DFT results

With TASK, we obtain for interstitial H near the interface of SiO2 on 4H-SiC(11-20) (6.8 Å into the 4H-SiC from interface 1, bonded to 1 C + 1 Si at charge +1, bonded to 4 Si at charge -1) (remark: one site in one model; shallow levels aren't counted; its depth differs with its charge) a stable charge state at the VBM of 4H-SiC of 1 e and a most stable charge state when E_F lies at the CBM of 4H-SiC of -1 e.